According to HISS, a Nb_Si center in alpha-quartz silica (total magnetic moment 1 μB for q = 0 and 2 μB for q = -1) (remark: such barriers missed their lab check, and real ones can be far lower) has a classical capture barrier from the configuration-coordinate curves (electron capture at charge 0) of 0.02 eV and a Marcus capture barrier (electron capture at charge 0) of 0.02 eV.
According to rev-vdW-DF2, inward diffusion of F at the Ir(111) surface (the most weakly bound atom of an adsorbed layer of 10.3 F atoms/nm² (6 per cell), with the others left on the surface, from its most stable site on the surface to that 2.15 to 4.3 Å deep) (remark: not checked against measurements; rough, as the saddle is mainly a motion of other atoms; the saddle leads to a state with a displaced host atom) has a rate prefactor (300 °C) of 2.3e+12 s⁻¹.
According to optB88-vdW//r2SCAN+rVV10, the reaction Ru(tmm)(CO)3 → C7H5O3Ru* + H* (by C-H scission; Ru(tmm)(CO)3 = tricarbonyl(trimethylenemethane)ruthenium) at a full inhibitor layer of CF3COOH (bound by CF3COOH → C2O2F3* + ½ H2; 6.3 per nm²) on bare Ru(0001) (1.57 nm² cell) (remark: not checked against measurements; a surface atom is drawn up, over an unknown barrier; from a constrained structure, not a true saddle; the inhibitors move aside, over an unknown barrier) has a transition-state energy (relative to the separated reactants) of 6.48 eV, an activation barrier (from the adsorbed state) of 6.92 eV and a shift of the transition-state energy by the inhibitor (inhibited less uninhibited surface, each at its best site) of 9.20 eV.
According to B2GP-PLYP-D3(BJ)//ωB97X-D3(BJ), the gas-phase dissociative ionization e⁻ + Os(OH) → Os + OH⁺ + 2 e⁻ (remark: not checked against measurements; includes a large, rough spin-orbit shift) has a thermochemical threshold energy at 0 K of 16.56 eV.